DFT results

| Crystal | Symmetry | System | Functional | Remark | Result |
|---|---|---|---|---|---|
| rhombohedral Sn$_4$GeS$_3$Te$_2$(0 1 0) surface | R3m | 8.3 Å thick film | PBEsol | - | ionisation energy 4.62 eV |
| rhombohedral KLiTaNbO$_6$ | R3 | - | PBEsol | - | electron effective mass m* 0.81 m0 |
| monoclinic ordered Ga$_{0.5}$Al$_{1.5}$O$_3$ | Cm | - | PBE+D3(BJ) | - | direction-averaged hole mass m$_h$ (harmonic mean) 4.206 m0 |
| Cs3NbO8 | I-42m | neutral Cs vacancy (8-fold site), 48-atom cell | r2SCAN | - | total magnetization of the cell 1 μ_B; maximum spin magnetic moment on a single atom 0.071 μ_B |
| As3P | Cm | - | PET-OMAD-S (machine-learned potential) | doubtful: it includes the strain energy of another functional's geometry | enthalpy of formation 0.05 eV/atom |
| TaWC | P3m1 | - | PET-OMAD-S (machine-learned potential) | - | enthalpy of formation -0.37 eV/atom |
| rhombohedral RbYS$_2$(11-20) surface | R-3m | 4.1 Å thick film | r2SCAN | - | ionisation energy 5.43 eV |
| rhombohedral MnTiI$_6$ | R3 | 2D slab, layer count 1 | LDA | - | ionisation energy 5.66 eV |